{"formula": "FeNiTlS2", "sg": "I-4m2", "xc": "RPBE", "remark": "not the ground state", "net magnetic moment μ [μB/atom]": 0.43}
{"formula": "FePdNi", "sg": "Imm2", "xc": "BLYP", "net magnetic moment μ [μB/atom]": 1.24}
{"formula": "MnFeAlGaF10", "sg": "Cm", "xc": "DFT-PBEsol", "net magnetic moment μ [μB/atom]": 0.64}
{"formula": "Mn2SSe(11-20)", "sg": "P3m1", "case": "6.0 Å film", "xc": "DFT-PBEsol", "remark": "not the ground state", "net magnetic moment μ [μB/atom]": 2.17}
{"formula": "D03 Fe3Ga", "sg": "Fm-3m", "case": "(110) surface, 4.0 Å film", "xc": "DFT (LDA)", "net magnetic moment μ [μB/atom]": 1.91}
{"formula": "CrNbO4", "sg": "I-4m2", "case": "(100) surface, 7.7 Å film", "xc": "DFT (LDA)", "net magnetic moment μ [μB/atom]": 0.50}
{"formula": "Heusler TiCo2Sn", "sg": "Fm-3m", "case": "(110) surface, 8.5 Å film", "xc": "DFT-r2SCAN", "remark": "doubtful", "net magnetic moment μ [μB/atom]": 0.30}
{"formula": "MnFePdNi", "sg": "Pmm2", "xc": "DFT-PBEsol", "net magnetic moment μ [μB/atom]": 1.80}
{"formula": "FeSn2", "sg": "I4/mcm", "case": "(101) surface, 8.1 Å film", "xc": "DFT-PBEsol", "remark": "not the ground state", "net magnetic moment μ [μB/atom]": 0.59}
{"formula": "CuNi3", "case": "film with its surfaces parallel to the (111) planes, about 8 Å thick, with Pt for the outermost Cu", "xc": "AM05", "net magnetic moment μ [μB/atom]": 0.47}
{"formula": "Fe6SnGe2Si3", "sg": "P3m1", "xc": "DFT-PBEsol", "net magnetic moment μ [μB/atom]": 0.52}
{"formula": "LiCrSSe", "sg": "R3m", "xc": "DFT-PBE", "net magnetic moment μ [μB/atom]": 0.75}
{"formula": "TaNbMo2Ir4Si4", "sg": "Pm", "xc": "DFT-PBEsol", "net magnetic moment μ [μB/atom]": 0.07}
{"formula": "FeCo2Ni2(100)", "sg": "C2/m", "case": "14.2 Å film", "xc": "DFT-PBEsol", "net magnetic moment μ [μB/atom]": 1.46}
{"formula": "CsTiICl2", "sg": "P4/mmm", "xc": "RPBE", "net magnetic moment μ [μB/atom]": 0.40}
{"formula": "MgFeB4", "sg": "P6/mmm", "xc": "DFT-PBEsol", "net magnetic moment μ [μB/atom]": 0.35}